crystal & space group & system & functional & average nickel 2p3/2 XPS binding energy (initial-state estimate) [eV] & span of 2p3/2 core-level energies over all nickel sites without final-state effects [eV] \\
\hline
Ni2LaN2 & I-4m2 & element: Ni & r2SCAN, initial state alone & 853.03 & 0.00 \\